We ran MACE-MPA-0 (machine-learned potential) on the (100) surface of Co3PdNi3 [I4mm] (thickness t = 6.3 Å) and found that its surface energy is 2.27 J/m².
When the (001) surface of MgAu8Al2 [C2/m] (12.4 Å film) is calculated with GGA-PBEsol, the surface energy is 1.17 J/m².
When the (110) surface of CaY8 [I4/mmm] (thickness t = 15.0 Å) is calculated with DFT-LDA (remark: doubtful: it includes the strain energy of another functional's geometry), the surface energy is 1.23 J/m².
When the (001) surface of TaPd2 [I4/mmm] (thickness t = 12.5 Å) is calculated with HSEsol (remark: doubtful: it includes the strain energy of another functional's geometry), the surface energy is 2.48 J/m².
When the (100) surface of KAg2SbSe4 [I-42m] (thickness t = 14.0 Å) is calculated with r2SCAN meta-GGA (remark: doubtful: the cells may differ in a second way, such as a distortion that only some of them made, so their differences needn't come from the stated change), the surface energy is 0.15 J/m².
When the (010) surface of Ag3Cu4 [Cm] (thickness t = 6.9 Å) is calculated with PET-OMAD-S (machine-learned potential), the surface energy is 1.51 J/m².
We ran GGA-PBEsol on the (11-20) surface of KCuTe [P-6m2] (thickness t = 15.4 Å) and found that its surface energy is 0.40 J/m².
When the (111) surface of Ti6In2O [Fm-3m] (9.5 Å film) is calculated with GGA-PBEsol, the surface energy is 2.09 J/m².
We ran SCAN+rVV10 on the (100) surface of In3Al2AsSb4 [I-4m2] (8.9 Å film) (remark: doubtful: it includes the strain energy of another functional's geometry) and found that its surface energy is 0.58 J/m².
We ran HSE06 hybrid DFT on the (001) surface of YZr4N4 [I4/m] (thickness t = 6.8 Å) (remark: doubtful: it includes the strain energy of another functional's geometry) and found that its surface energy is 1.48 J/m².
We ran HSE06 hybrid DFT on the (110) surface of WCrB2 [I41md] (6.4 Å film) (remark: doubtful: it includes the strain energy of another functional's geometry) and found that its surface energy is 2.89 J/m².
We ran GGA-PBEsol on the (001) surface of MoGe2O6 [C2/c] (thickness t = 10.6 Å) and found that its surface energy is 0.41 J/m².
When the (0001) surface of triiron silicide [P63/mmc] (thickness t = 6.1 Å) is calculated with r2SCAN+SOC (remark: doubtful: it includes the strain energy of another functional's geometry), the surface energy is 1.81 J/m².
We ran MACE-MPA-0 (machine-learned potential) on the (100) surface of MnFe2Pt [I4/mmm] (thickness t = 5.4 Å) (remark: not the ground state) and found that its surface energy is 2.14 J/m².
We ran HSEsol on the (100) surface of CdHg4Se2Te3 [I-4m2] (thickness t = 9.0 Å) (remark: doubtful: it includes the strain energy of another functional's geometry) and found that its surface energy is 0.20 J/m².
When the (11-20) surface of Cd3HgZnS5 [R3m] (thickness t = 8.1 Å) is calculated with r2SCAN+D3(BJ)-ATM, the surface energy is 0.47 J/m².
We ran HSE06 hybrid DFT on the (110) surface of RbSb2 [C2/m] (4.0 Å film) (remark: doubtful: it includes the strain energy of another functional's geometry) and found that its surface energy is 0.33 J/m².
When the (11-20) surface of PtCu4Ga [P-3m1] (thickness t = 4.1 Å) is calculated with MACE-MPA-0 (machine-learned potential), the surface energy is 1.06 J/m².
We ran BEEF-vdW on the (110) surface of ZrPd4Zn5 [P4/mmm] (thickness t = 8.7 Å) (remark: doubtful: it includes the strain energy of another functional's geometry) and found that its surface energy is 1.20 J/m².
We ran HSE06 hybrid DFT on the (001) surface of NbMo2 [I4/mmm] (thickness t = 4.8 Å) (remark: doubtful: it includes the strain energy of another functional's geometry) and found that its surface energy is 4.12 J/m².
We ran r2SCAN meta-GGA on the (0001) surface of Ti4Ir2Co [R-3m] (thickness t = 13.8 Å) and found that its surface energy is 1.51 J/m².
When the (100) surface of Ir3Zn7 [C2/m] (thickness t = 6.7 Å) is calculated with GGA-PBEsol, the surface energy is 1.97 J/m².
We ran MS-PBEl on the (0001) surface of ScPd2In2 [P-3m1] (thickness t = 16.4 Å) and found that its surface energy is 1.00 J/m².
When the (101) surface of Ag2In [I41/amd] (8.2 Å film) is calculated with vdW-DF2 (remark: doubtful: it includes the strain energy of another functional's geometry), the surface energy is 0.30 J/m².